DFT results

crystal	case	theory	remark	transition level ε(1+/1−) measured down from the CBM [eV]
nitrogen substituting for oxygen in amorphous InGaZnO₄ generated with a cooling rate of 3 K/ps	O site, first coordination shell in the undefected structure: 2 Ga (1.84, 1.86 Å) + 1 In (2.20 Å)	hybrid DFT (HSE06)	a learned potential made the glass; not checked against measurements, and a related check on crystals missed; the RPA puts such levels lower in energy; one site in one model; includes a lasting rearrangement of the glass	1.25